DFT results

crystal	space group	functional	Hf 5d electron count per atom (filled states)	mean energy of the filled hafnium 5d states measured from the Fermi level [eV]	Mn 3d electron count per atom (filled states)	mean energy of the filled manganese 3d states measured from the Fermi level [eV]	Ir 5d electron count per atom (filled states)	mean energy of the filled iridium 5d states measured from the Fermi level [eV]
intermetallic Hf5Mn4Ir	P4/mmm	r²SCAN	3.1	-2.32	5.9	-1.78	8.0	-3.61